Task: estimate the revPBE result for CdHgSTe in P3m1 (+1.6% biaxial strain in the (0001) plane, other dimensions held).
Answer: ΔE vs. the undeformed cell 3.826 meV/atom and mean in-plane stress (negative in compression) 1.154 GPa

Task: estimate the SevenNet-l3i5+D3(BJ) (machine-learned potential) result for europium(II) hydride in Pnma, #62 ((001) biaxial strain, ε = -0.75%).
Answer: ΔE vs. the undeformed cell 0.381 meV/atom and mean in-plane stress (negative in compression) -0.631 GPa

Task: estimate the DFT (PBE) result for AlAs3Ga2In3P3 in P31m, #157 ((0001) biaxial strain, ε = +0.5%).
Answer: ΔE vs. the undeformed cell 0.501 meV/atom and mean in-plane stress (negative in compression) 0.634 GPa

Q: What does DFT (PBE) give for AgW6 in Fmmm, #69 ((100) biaxial strain, ε = -1.6%) (remark: doubtful)?
A: The ΔE vs. the undeformed cell is 10.15 meV/atom.